Calculated properties

Task: estimate the transition-state theory on r2SCAN on r2SCAN+rVV10 geometries result for one Cl2 molecule in amorphous SiO2 network (remark: not checked against measurements; a learned potential made the glass; uncertain by an order of magnitude or more; a real film may be far more permeable).
Answer: log10 of the permeability in mol/(m s Pa) (dilute gas, 200 °C, median over 5 cells) -34.9, log10 of the permeability in mol/(m s Pa) (dilute gas, 400 °C, median over 5 cells) -29.4 and log10 of the permeability in mol/(m s Pa) (dilute gas, 900 °C, median over 5 cells) -23.6